Compound  Symmetry  System  Theory  Remark  Result
ScY4LaO9  No. 8  -  TASK  doubtful  directional harmonic mean hole mass ⟨1/m_h*⟩⁻¹ 3.688 m0
AlGa5N3P3  No. 156  -  PET-MAD-S 1.6 (machine-learned potential)  -  G_VRH 64.52 GPa; E_Hill 163.7 GPa; elastic modulus C11 198.4 GPa; elastic modulus C12 70.81 GPa; elastic modulus C13 66.12 GPa; elastic modulus C33 262.4 GPa
GaNiMo6  No. 200  -  BEEF-vdW  -  density of states within about 0.2 eV of the Fermi energy 0.761 states/eV per atom
SnCoRhSrSi  No. 44  -  DFT-PBEsol  -  density of states within about 0.2 eV of the Fermi energy 0.409 states/eV per atom
KAlSe2  I-42d  at 4 GPa  DFT-PBEsol  -  cell volume per atom 24.5 Å³ per atom
C6Al2Cl10N2S4  No. 2  at 0.5 GPa  DD-r2SCANH  -  computed band gap 2.43 eV
LiNaGeTeO6  No. 146  -1% biaxial strain in the (0001) plane  GW (G0W0 from r2SCAN)  -  computed minimum direct energy gap 6.668 eV
Sn8PtNi7  No. 164  -0.75% uniaxial strain along [1-100]  DFT-r2SCAN  -  a-axis length 7.907 Å; lattice constant c 5.117 Å; density 9.271 g/cm³; avg. NN distance r_NN 2.570 Å; shortest Ni–X distance (X in the first shell) 2.558 Å; longest Ni bond length in the first coordination shell 2.664 Å
Zr6SiP2  No. 189  -  DFT-PBEsol  -  cell volume per atom 18.5 Å³ per atom
Pb3Sn2CdTe6  C2/m  -  DFT-r2SCAN  -  mean Cd-site bond distance (CN = 6) 3.101 Å
Nb5Ru  P4/mmm  +2% biaxial strain in the (001) plane, other dimensions held  SCAN+rVV10  -  density of states within about 0.2 eV of the Fermi energy 0.779 states/eV per atom
Y3CuO6  P-1  -  DFT-PBEsol  -  electron band mass 2.14 m0